According to DFT-r2SCAN, LiAg2TaSe4 [I-4, no. 82] has a mean atomic volume of 26.0 A^3/atom. At the RPA@r2SCAN level, AgAuSn [F-43m, no. 216] shows a formation enthalpy of -0.01 eV per atom. According to DFT-r2SCAN, InGa4P2As3 [Imm2, no. 44] has a formation enthalpy of -0.44 eV per atom. According to SevenNet-0 (machine-learned potential), TlCrF6 [R-3, no. 148] has a mean atomic volume of 15.9 A^3/atom. According to DFT (LDA), Hf6SnSi [Pm-3, no. 200] has a formation enthalpy of -0.28 eV per atom. According to DFT-r2SCAN, La2Mo2C3 [C2/m, no. 12] (+1.5% isotropic strain within the (100) plane) has a mean atomic volume of 16.8 A^3/atom. According to SCAN, WTi2O6 [P-31m, no. 162] has a magnetic moment per atom of 0.22 μ_B/atom. At the GW (G0W0@r2SCAN) level, 4H-ZnSe (initial space group P63mc, form 2) shows a calculated min. direct gap of 2.604 eV. When ZnSe (F-43m) is measured, the band gap is 2.7 eV (bulk). At the DFT-r2SCAN level, Ag2Cu3 [I4/mmm, no. 139] shows a calculated density of 9.745 g/cm³, a mean nearest-neighbour distance of 2.614 Å, a lattice constant a of 2.782 Å, a lattice constant c of 17.89 Å and an average Ag-site bond length (14 nearest neighbors) of 2.848 Å. At the DFT-r2SCAN level, FeCo3Ni3 [P63/m, no. 176] (-3.6% isotropic strain within the (0001) plane) shows a density of states N(E) averaged over approximately EF ± 0.4 eV of 0.620 states/eV per atom, a degree of spin polarisation around EF of -58.54 %, a largest atomic spin magnetic moment of 2.913 Bohr magnetons, an E(ε) − E(0) of 46.46 meV/atom and a mean in-plane stress σ∥ (positive = tensile) of -21.17 GPa. According to HISS, C14H18Ag2Cl4N2 [C2/m, no. 12] (-3% isotropic strain within the (001) plane) (remark: doubtful) has a reciprocal of the direction-averaged inverse hole effective mass of 2.213 m0. According to DFT-r2SCAN, Ti5Te4 [I4/m, no. 87] (uniaxial strain ε = -3% along [110]) has an E(ε) − E(0) of 6.474 meV/atom and a stress along the uniaxial loading direction (positive for tension) of -3.170 GPa.